Simulation summary

TlCoCl3 (thallium cobalt trichloride) (Pnma) (element: Co) was studied in r2SCAN+U (U by linear response), where its band gap by r2SCAN+U, with its own U and no V equals 4.22 eV.

Within DD-RSH-CAM with spin-orbit coupling, Sr3In2P4 (Pnnm) is found to have a calculated excess of the least direct gap over the band gap by DD-RSH-CAM of 0.00 eV.

Within r2SCAN+U linear response, Rb2NiPdF6 (R-3m) (transition: Néel) is found to have a mean-field Néel temperature by linear response of 760 K, a Curie-Weiss temperature by linear response of -612 K, a magnon bandwidth by linear response of 278 meV and a magnon speed by linear response of 55.5 km/s.

Lu2YMg3 (P-3m1) was studied in r2SCAN, where its volume equals 26 Å³ per atom.